Simulation summary

With PBEsol, we obtain for Zn2AlNS2 (Cmc21) a K0 of 107 GPa.

Calculations on CaCu2SiSe3Te (Ama2) with r2SCAN (remark: doubtful: it includes the strain energy of another functional's geometry) yield an energy measured from that of the Cm ordering with an unlike-pair fraction of 54% of 8.760 meV/atom.

Calculations on CaSr3Pd (I4mm) with PBEsol yield a formation energy of -0.3 eV per atom.

Calculations on Ba2AlO4 (I4/mmm) with BEEF-vdW yield a K0 of 85 GPa.